DFT results

Q: What does r2SCAN give for SnAl₂MgN₄ (Pmn2₁)?
A: The K0 is 169 GPa.

Task: estimate the r²SCAN+rVV10 result for ZnPdTi₆ (Pm-3).
Answer: K0 130 GPa

Q: What does r2SCAN give for Cu₂Pt₅W₂ (I4/mmm)?
A: The K0 is 255 GPa.

Q: What does r2SCAN give for Y3BiO7 (Pnma)?
A: The K0 is 129 GPa.

Task: estimate the PBEsol result for Y₂GeO₄ (C2/m).
Answer: K0 124 GPa

Task: estimate the r²SCAN+rVV10 result for Al₂Mn₄CdBi₂PbO₁₆ (Pm).
Answer: K0 116 GPa

Task: estimate the r2SCAN result for Ag₅La (P6/mmm).
Answer: K0 84 GPa

Task: estimate the r2SCAN result for Ga₃Ni₄Ge (Im-3m).
Answer: K0 166 GPa